DFT results

We ran DFT-PBEsol on Ag1 Cd1 La1 P2 (space group P3m1, no. 156) and found that its bulk modulus is 83 GPa. We ran DFT-r2SCAN on Al3 As1 P2 (space group Imm2, no. 44) and found that its bulk modulus is 86 GPa. When At6 F3 La2 Y1 (space group Cm, no. 8) is calculated with HSE06+D3(BJ), the bulk modulus is 33 GPa. We ran SevenNet-0 (machine-learned potential) on Al1 In1 K2 O4 (space group P2/m, no. 10) and found that its bulk modulus is 101 GPa. We ran DFT-PBEsol on Ba2 In1 Sb2 Tl1 (space group Cm, no. 8) and found that its bulk modulus is 32 GPa. When As1 Cl5 Rb2 (space group I4mm, no. 107) is calculated with MACE-MPA-0 (machine-learned potential), the bulk modulus is 10 GPa. We ran DFT-PBEsol on Cu2 Hg1 S1 Se2 Sn1 Te1 (space group Cm, no. 8) and found that its bulk modulus is 62 GPa. We ran MACE-MPA-0 (machine-learned potential) on Ir2 Nb3 Zr3 (space group R32, no. 155) and found that its bulk modulus is 180 GPa.